{"compound": "SnO", "space_group": "Pmn2_1", "system": "+0.75% shear deformation between [001] and [100]", "method": "HSE06@PBE", "calculated Eg [eV]": 2.0, "observed": "unstrained SnO (P4/nmm): band gap 0.7 eV (indirect, optical absorption)"}
{"compound": "ordered Sn0.25Ge0.75O2", "space_group": "Cmmm", "system": "-2.4% [010] uniaxial strain", "method": "DFT (PBEsol)", "directional harmonic mean hole mass ⟨1/mh*⟩⁻¹ [m_0]": 1.298, "strain energy [meV/atom]": 8.313, "applied uniaxial stress (σ > 0 for tension) [GPa]": -10.92}